Computed values

1. Bi3As5Te6 (Pm): hybrid DFT (HSE06) heat of formation -0.02 eV/atom
2. In8Te2Se3S3 (Pm), Ga_In (site 3 of 8), 1 in every 16 substituted: HSE06+D3(BJ) computed widest band gap in the vicinity of the Fermi level 1.290 eV, computed E_LUMO − E_HOMO 1.290 eV